First-principles data

At the r2SCAN level, the Sn$_4$BiPTe$_4$ (10-17) surface [R3m, No. 160] shows a surface energy of 0.3 J/m^2. According to r2SCAN, the Co$_2$MnAs (331) surface [Fm-3m, No. 225] has a surface energy of 1.7 J/m^2. At the r2SCAN level, the Sn$_3$Cd$_2$O$_8$ (100) surface [C2/m, No. 12] shows a surface energy of 0.6 J/m^2. According to r2SCAN, the (213) surface of chalcopyrite BeSnAs2 [I-42d] (remark: may be polar) has a surface energy of 1.0 J/m^2. At the r2SCAN level, the chalcopyrite SnCdP$_2$ (110) surface shows a surface energy of 0.7 J/m^2. At the r2SCAN+rVV10 level, the ordered CdSnSb$_{0.5}$P$_{1.5}$ (001) surface [C2, No. 5] shows a surface energy of 0.7 J/m^2. At the LDA level, the BiPb$_3$InHg (20-21) surface [P-6, No. 174] shows a surface energy of 0.5 J/m^2. According to r2SCAN+rVV10, the chalcopyrite AgTlTe$_2$ (001) surface has a surface energy of 0.4 J/m^2. According to r2SCAN, the Zn$_3$Ag (110) surface [Pm-3m, No. 221] has a surface energy of 0.8 J/m^2. According to r2SCAN, the OF$_2$ (111) surface [Aea2, No. 41] has a surface energy of 0.0 J/m^2. At the r2SCAN+rVV10 level, the VNaO$_3$ (01-15) surface [R3c, No. 161] shows a surface energy of 0.8 J/m^2. At the r2SCAN level, the Y$_6$N$_5$ (021) surface [C2/m, No. 12] shows a surface energy of 1.5 J/m^2. At the r2SCAN level, the ordered Mg$_{0.25}$Cd$_{0.75}$Se (331) surface [P-43m, No. 215] shows a surface energy of 0.5 J/m^2. According to r2SCAN+rVV10, the SrBaSi (110) surface [F-43m, No. 216] has a surface energy of 0.6 J/m^2. At the r2SCAN level, the (31-1) surface of Hf2TiNb3O9N3 [P21] (remark: may be polar) shows a surface energy of 1.4 J/m^2. At the r2SCAN+rVV10 level, the PtBaSe$_3$ (11-20) surface [P6$_3$/mmc, No. 194] (remark: perhaps lowered by a distortion) shows a surface energy of 0.5 J/m^2. At the r2SCAN+rVV10 level, the (112) surface of ZnBe3Se4 [P-4m2] shows a surface energy of 0.8 J/m^2. At the r2SCAN level, the CdBi$_2$O$_4$ (100) surface [P4$_2$/mbc, No. 135] shows a surface energy of 0.5 J/m^2. According to r2SCAN, the Pt$_7$PdS$_8$ (101) surface [P-4, No. 81] has a surface energy of 1.1 J/m^2. At the r2SCAN+D4 level, the (021) surface of HBr [Pnma] shows a surface energy of 0.1 J/m^2. At the r2SCAN level, the (11-23) surface of Ca3Mg6Ge2Si3 [P63/m] shows a surface energy of 0.9 J/m^2. At the r2SCAN level, the AlInZn$_4$MgO$_8$ (001) surface [Pm, No. 6] shows a surface energy of 0.7 J/m^2. At the r2SCAN level, the SrBa$_4$Ge$_2$N$_6$ (111) surface [Cc, No. 9] (remark: may be polar) shows a surface energy of 0.8 J/m^2. According to r2SCAN, the (10-11) surface of CrRh3 [P63/mmc] has a surface energy of 2.6 J/m^2.